Computed values

| crystal | symmetry | case | functional | remark | result |
|---|---|---|---|---|---|
| Pb3Sn3S4Se2 | P3m1 | neutral Pb vacancy (site 1 of 3), 36-atom cell, from the pure elements | PET-OMat-S (machine-learned potential) | - | ΔE_f 0.97 eV |
| Pd2CoCuO4 | P2/m | - | AM05 | doubtful: the smearing may have much effect on the result | total magnetic moment per atom 0.00 μ_B/atom |
| Cr4VTe8 | P-3m1 | Sb_Te (4-fold site), on 1 of 16 sublattice sites | r2SCAN | - | DOS within ~0.4 eV of E_F 0.425 states/eV per atom; spin polarization around the Fermi energy 50.82 %; total spin magnetic moment of the cell 26.13 μ_B; maximum site-projected spin moment 3.208 μ_B |
| ZnGa2SiAs4 | I-42m | Cd substituting for Ga, 1 in 10 | SG4 | doubtful: it includes the strain energy of another functional's geometry | ΔE_sub 1.17 eV |
| (010) double perovskite Sr2InReO6 surface | - | 8.6-Å-thick slab | PBEsol | - | total magnetic moment per atom 0.20 μ_B/atom |
| BaCaCuO3 | C2/m | (100) surface, 6.2 Å film | r2SCAN+D3(BJ)-ATM | doubtful | workfunction 1.84 eV |
| (010) LaCo2Ga5 surface | Immm | 17.1-Å-thick slab | HSE06 | doubtful: it includes the strain energy of another functional's geometry | E_surf 1.33 J/m^2 |
| CoSb2O3Br2 | - | two-dimensional structure | r2SCAN | not the ground state | unit cell dimension a 5.206 Å; lattice parameter b 8.219 Å; vertical distance between the top and bottom atoms 5.960 Å |